Task: estimate the DD-RSH-CAM result for Co replacing Mg in Mg$_{3}$CdTe$_{4}$ in P$\bar{4}$3m, No. 215 (an ordered alloy).
Answer: r$_{min}$(Co–Te), charge state q = 0 2.73 Å and Δr(Co) from the lattice site, q = 0 0.01 Å